Computed values

We ran HSE06 hybrid DFT on C6H4CsNO3 (P21/c) and found that its calculated smallest direct band-gap energy Eg,dir is 3.81 eV and its calculated E_gap with SO coupling is 3.77 eV.

When C17H14O6S (P-1) is calculated with HSE06 hybrid DFT, the calculated smallest direct band-gap energy Eg,dir is 3.60 eV and the calculated E_gap with SO coupling is 3.55 eV.

When As2 Br6 Cl3 Rb3 (P-3m1) is calculated with HSE06 hybrid DFT, the calculated smallest direct band-gap energy Eg,dir is 2.61 eV and the calculated E_gap with SO coupling is 2.58 eV.

We ran HSE06 hybrid DFT on FrNa2Bi (Pmmn) and found that its calculated smallest direct band-gap energy Eg,dir is 0.24 eV and its calculated E_gap with SO coupling is 0.00 eV.

We ran HSE06 hybrid DFT on In1 S8 Ti4 (F-43m) and found that its calculated smallest direct band-gap energy Eg,dir is 1.23 eV.

We ran HSE06 hybrid DFT on C6H10N2O4 (Ibam) and found that its calculated smallest direct band-gap energy Eg,dir is 2.40 eV and its calculated E_gap with SO coupling is 2.30 eV.

When In2 O7 V2 (Cm) is calculated with HSE06 hybrid DFT, the calculated smallest direct band-gap energy Eg,dir is 2.48 eV.

When Cs1 Sc1 Se3 Zn1 (Cmcm) is calculated with r2SCAN+rVV10, the calculated smallest direct band-gap energy Eg,dir is 2.01 eV.

When K3 O3 Rh1 (P-1) is calculated with HSE06 hybrid DFT, the calculated smallest direct band-gap energy Eg,dir is 2.63 eV and the calculated E_gap with SO coupling is 2.59 eV.

We ran HSE06 hybrid DFT on Ba2 O6 Os1 Pu1 (Fm-3m) and found that its calculated smallest direct band-gap energy Eg,dir is 0.33 eV.

We ran HSE06 hybrid DFT on B2 O6 Pt1 Sr1 (R-3) and found that its calculated smallest direct band-gap energy Eg,dir is 4.23 eV, its calculated E_gap with SO coupling is 4.03 eV and its calculated min. direct gap (incl. SOC) is 4.20 eV.

We ran r2SCAN+U on Cr1 Na1 O4 Ti1 (Imma) and found that its calculated smallest direct band-gap energy Eg,dir is 2.19 eV.

When Ca5 F1 O12 V3 (P-1) is calculated with HSE06 hybrid DFT, the calculated smallest direct band-gap energy Eg,dir is 5.54 eV and the calculated E_gap with SO coupling is 5.54 eV.

We ran r2SCAN meta-GGA on Ca1 F6 Rb1 Sc1 (Imma) and found that its calculated smallest direct band-gap energy Eg,dir is 6.88 eV.

We ran HSE06 hybrid DFT on Mg2NiO3 (C2/m) and found that its calculated smallest direct band-gap energy Eg,dir is 5.42 eV.

We ran HSE06 hybrid DFT on As4 Be1 Cd1 Sn2 (I-4) and found that its calculated smallest direct band-gap energy Eg,dir is 0.84 eV, its calculated E_gap with SO coupling is 0.72 eV and its calculated min. direct gap (incl. SOC) is 0.72 eV.

We ran r2SCAN meta-GGA on Cm4Zr3TiO14 (R-3m) and found that its calculated smallest direct band-gap energy Eg,dir is 2.77 eV.

We ran GW (G0W0 from r2SCAN) on ordered GeTe0.5Se0.5 (Pmc21) and found that its calculated smallest direct band-gap energy Eg,dir is 0.46 eV, its spectral weight of the quasiparticle peak at the VBM is 0.76, its spectral weight of the quasiparticle peak at the CBM is 0.77, its calculated E_gap with SO coupling is 0.33 eV and its calculated min. direct gap (incl. SOC) is 0.44 eV.

When O2 V1 (C2/m) is calculated with HSE06 hybrid DFT, the calculated smallest direct band-gap energy Eg,dir is 1.90 eV.

We ran HSE06 hybrid DFT on Lu4 Mn1 S7 (Cm) and found that its calculated smallest direct band-gap energy Eg,dir is 2.09 eV.

We ran HSE06 hybrid DFT on KIn2I3 (I4/mmm) and found that its calculated smallest direct band-gap energy Eg,dir is 2.10 eV, its calculated E_gap with SO coupling is 2.01 eV and its calculated min. direct gap (incl. SOC) is 2.03 eV.

We ran HSE06 hybrid DFT on Cl7 K3 Ni2 (I4/mmm) and found that its calculated smallest direct band-gap energy Eg,dir is 3.89 eV.

When C10H23NO4 (P-1) is calculated with HSE06 hybrid DFT, the calculated smallest direct band-gap energy Eg,dir is 5.20 eV and the calculated E_gap with SO coupling is 5.20 eV.

We ran HSE06 hybrid DFT on Pb2InBr5 (P21/c) and found that its calculated smallest direct band-gap energy Eg,dir is 3.08 eV, its calculated E_gap with SO coupling is 2.63 eV and its calculated min. direct gap (incl. SOC) is 2.63 eV.